DFT results

theta-Al2O3 in C2/m, vacancy of Al next to a vacancy of O, charge 0, spin 1/2, on the Al site with 4 O at a mean 1.77 Å and the O site with 3 Al at a mean 1.83 Å, about Cs symmetry, nucleus: Al with 6 O at 1.85 to 2.04 Å, 1.89 Å from the atom with the most spin, mean of 2 alike
functional: HSE06
remark: the isotropic part lacks core polarization
isotropic component of the aluminum-27 hyperfine interaction: -24.6 MHz
²⁷Al anisotropic hyperfine constant b (A∥ = a + 2b): 1.23 MHz

AlN, $\mathrm{C_{N}}$ center, charge +1, spin 1, about C1 symmetry, nucleus: Al with 3 N at 1.84 to 1.87 Å and 1 C at 2.06 Å, 2.06 Å from the atom with the most spin
functional: DD-PBE0 on HSE06 geometries
remark: the isotropic part lacks core polarization
isotropic component of the aluminum-27 hyperfine interaction: -7.34 MHz
²⁷Al anisotropic hyperfine constant b (A∥ = a + 2b): 7.27 MHz